Calculated properties

Si(001)–SiO$_{2}$ interface, added Cl atom (bonded to 1 Si at 2.06 Å; 0.8 Å into the amorphous SiO2 from the interface) at a Si dangling bond (backed by three Si, a model of the Pb1 centre) with added Cl (charge 0; at the interface) in a stack by PBEsol ΔSCF on HSE06 geometries (remark: atoms' shifts narrowly missed their lab check; one small model of the interface) -> XPS binding energy of Cl 2p3/2 from the silicon valence-band edge, calibrated to a single measured peak 198.82 eV
fluorine-terminated m-ZrO$_{2}$($\bar{1}$11) with a F surface density of 18.0 nm⁻², ligand transfer F* + AlCl3 → Cl* + AlFCl2, which hands Cl to a top Zr atom (originally bonded to 5 F and 3 O), surface area of 1.33 nm² per cell by transition-state theory on ωB97M-V//r2SCAN+rVV10 (remark: r2SCAN+rVV10 missed its lab check on barriers; a higher saddle may lie on the way; the products lie above the transition state; the starting site has a lower form; the surface is metastable, as it has a lower form) -> base-10 logarithm of the forward rate constant in s⁻¹ at 150 °C, with the adsorbed state as the initial state 3.9, base-10 logarithm of the forward rate constant in s⁻¹ at 250 °C, with the adsorbed state as the initial state 5.5, base-10 logarithm of the forward rate constant in s⁻¹ at 350 °C, with the adsorbed state as the initial state 6.6
titanium carbide (TiC) [Fm$\bar{3}$m], 1/2[1$\bar{1}$0](111) slip by r²SCAN (remark: not checked against measurements) -> unstable stacking energy, atoms relaxed only perpendicular to the fault plane 3825 mJ/m², normalised shear displacement at the peak of the γ-line, out-of-plane relaxation only 0.5, ideal shear strength (atoms relaxed only normal to the slip plane) 39.74 GPa
a-SiCN:H with 39 at.% H (modeled as Si$_{36}$N$_{22}$C$_{28}$H$_{54}$), reaction Si-C + HCl → Si-Cl + H-C of one molecule with one Si-C bond, for cleavage of one typical 1.85 Å bond between the Si under attack (bound to 1 H, 1 N, 2 C) and the departing C (bound to 1 H, 3 Si, at 106°, 110° and 116° to that bond) by r2SCAN+rVV10 (remark: the glass is a bond-switching model) -> calculated HOMO–LUMO gap at Γ of the initial molecule-free cell 4.08 eV, calculated reactant-state energy gap of the cell at the Gamma point (molecule alongside) 4.05 eV, calculated E$_{g}$(Γ) of the product cell 4.09 eV
non-crystalline In-Zn oxide of metal composition In:Zn = 1:5, O atom (bonded to 4 Zn at 1.90 to 2.02 Å), sample 2, generated by quenching, no defect introduced by HSE06 on r2SCAN geometries (remark: such values missed their lab check; a learned potential made the glass) -> ¹⁷O quadrupole coupling constant (C_Q) 2.23 MHz
C/Rh(211) adlayer system with atomic C, in-plane cell area 1.07 nm² by rev-vdW-DF2 (remark: the surface itself rearranges; at best metastable in rev-vdW-DF2) -> E$_{f}$ per adsorbate at 15.9 nm⁻² (average, referenced to CH$_{4}$(g) and H$_{2}$(g)) 2.04 eV
gas-phase dissociative electron attachment e⁻ + ScH(vinyl)2 → Sc(vinyl)2⁻ (rearranged) + H by PBE0-D3(BJ)//ωB97X-D3(BJ) (remark: not checked against measurements) -> thermochemical threshold at 0 K 2.53 eV
the gas-phase dissociative ionization e⁻ + CF3CH2 → CF3⁺ + CH2 + 2 e⁻, parent molecule: 2,2,2-trifluoroethyl radical by CCSD(T)//ωB97X-D3(BJ) (remark: not checked against measurements) -> thermochemical threshold at 0 K 13.61 eV
clean (110)-oriented InP surface, reaction Ga(CH3)3(g) → Ga(CH3)2* + CH3* (dissociative adsorption; Ga(CH3)2 goes to the P atom and CH3 to the In atom) at two bonded surface atoms (bare In and bare P), in-plane supercell area of 1.47 nm² by RPBE//r2SCAN+rVV10 (remark: not checked against measurements) -> adsorption energy E$_{ads}$ of the reactant (negative = exothermic) 0.00 eV, reaction energy ΔE (separated reactants → product) -0.26 eV
amorphous In-Ga-Zn oxide (In:Ga:Zn = 1:2:1), O atom (bonded to 3 Ga; 3.51 Å from the defect) at interstitial H (charge -1; as a hydroxyl; nearest metals Zn at 2.3 Å, Ga at 2.4 Å, Zn at 2.9 Å, In at 2.9 Å and Ga at 3.0 Å) by LAK on r2SCAN geometries (remark: such values missed their lab check; a learned potential made the glass; metals trap two of the electrons, and in HSE06 such forms are almost never as stable as charge +1; includes a lasting rearrangement of the glass) -> ¹⁷O quadrupole coupling constant (C_Q) 6.05 MHz
pair of neutral N and K atoms in vacuum, lowest-energy state found, with respect to the isolated atoms by scalar-relativistic MP2 (remark: not checked against measurements) -> potential energy of interaction with the atoms 0.35 Å apart 894.3 eV, potential energy of interaction with the atoms 0.4 Å apart 647.2 eV, potential energy of interaction with the atoms 0.45 Å apart 485.3 eV, potential energy of interaction with the atoms 0.5 Å apart 372.8 eV, potential energy of interaction with the atoms 0.6 Å apart 221.2 eV, potential energy of interaction with the atoms 0.7 Å apart 126.9 eV
a-SiCN:H with 21 at.% H (modeled as Si$_{46}$N$_{32}$C$_{26}$H$_{28}$), reaction Si-N + NH3 → Si-NH2 + H-N of one molecule with one Si-N bond, at one 1.79 Å bond picked for a low transition state and for a low product, with the attacked Si bonded to 1 H and 3 N, and the leaving N to 3 Si at angles of 89° and 120° to the bond by r2SCAN on r2SCAN+rVV10 geometries (remark: the same calculation in r2SCAN+rVV10 missed its lab check on reaction energies; the glass is a bond-switching model; this glass's gap and easiest reactions may be those of defects; the molecule falls apart with next to no barrier) -> net reaction energy E$_{rxn}$ (reference: molecule in vacuum and empty glass matrix, negative values favorable) -0.89 eV
cobalt aluminide (CoAl) [Pm$\bar{3}$m], freestanding 1.26-nm-diameter nanowire oriented along the [111] direction, 54 atoms/cell, cell formula Al$_{27}$Co$_{27}$, 300 K, I ∥ wire axis by r2SCAN on rescaled PBEsol geometries (remark: not checked against measurements; functionals differ widely on its moments; the k-mesh may miscount a channel) -> ballistic conductance 7.43 G₀, ballistic conductance per unit cross-sectional area 0.464 ×10¹⁵ S/m², area-normalized ballistic conductance relative to bulk 1.22, (σ/τ)/(σ/τ)_bulk at equal constant τ 0.864, majority-spin ballistic conductance fraction G$_{maj}$/(G$_{maj}$ + G$_{min}$) 45 %
β-silicon nitride, hydrogen at an interstitial site next to a nitrogen vacancy defect, charge -1, spin 1/2, on the N site with 3 Si at a mean 1.74 Å, about C1 symmetry, nucleus: Si with 1 H at 1.71 Å and 3 N at 1.77 to 1.81 Å, 2.93 Å from the atom with the most spin by PBEsol on HSE06 geometries (remark: this charge is never the stable one) -> Voronoi atomic spin population ρ 0.149 electrons
corundum-type gallium(III) oxide, chlorine at an interstitial site by r²SCAN -> Cl–O nearest-neighbour bond length for charge +5 1.52 angstrom, Cl–O nearest-neighbour bond length for charge +3 1.79 angstrom, Cl–Ga nearest-neighbour bond length for charge +1 2.19 angstrom
one H2 molecule on free-standing monolayer h-BN with a four-atom hole (one N and its three neighbours) whose 6 rim atoms each carry one H, at the penetration transition state by r2SCAN+rVV10 -> out-of-plane distance of the mass center from the middle plane of the sheet 0.00 angstrom, in-plane separation between the molecular center of mass (COM) and the center of the defect 0.15 angstrom, acute angle between the molecule's axis and the sheet's normal 51 degrees, QTAIM charge of the molecule 0.00 e, shortest distance from the molecule's H to the sheet's H 1.72 Å, H-H bond length in the molecule 0.737 Å